Computed values

With DFT-r2SCAN, we obtain for S substituting for O in Ba2TiSnO6 (space group Fm-3m) (1 in 24) an average nearest-neighbor distance at the 2-coordinate dopant site of 2.296 Å and a volume change per atom of 3.432 %.
Calculations on tetragonal Si₂V₂W(100) (space group P4/mbm, tetragonal) (16.1 Å thick layer) with DFT-r2SCAN yield a surface energy of 2.51 J/m2.
Calculations on the point defect Cd_{Al} (site 2 of 2) in D022 Al₃Nb (1 out of 27) with HSEsol yield an electronic DOS in a window of about ±0.4 eV centered on the Fermi energy of 0.176 states/eV per atom.
With r²SCAN+SOC, we obtain for AgAl (space group P3m1) an electronic DOS in a window of about ±0.4 eV centered on the Fermi energy of 0.273 states/eV per atom.
With DFT-r2SCAN, we obtain for orthorhombic PtRh₂V(100) (space group Ama2, orthorhombic) (6.5 Å thick layer) a surface energy of 2.32 J/m2.
Calculations on monoclinic PtSe₆TiV (space group Cm, monoclinic) with HSE06+D3(BJ) (remark: doubtful: the run may have ended in a false, metastable or unconverged electronic or spin state) yield a theoretical E_gap of 0.00 eV.
With DFT-PBEsol, we obtain for tetragonal Pt₂Sn(100) (space group I4/mmm, tetragonal) (3.9 Å thick layer) a surface energy of 1.56 J/m2.
With DFT-r2SCAN, we obtain for the neutral point defect v_{Nb} (site 2 of 5) in tetragonal FeNb₁₄W (space group P4/mmm, tetragonal) (32 atoms per supercell) an average nearest-neighbor outward relaxation at the defect site of -0.101 Å and a maximum atomic displacement in the host lattice of 0.107 Å.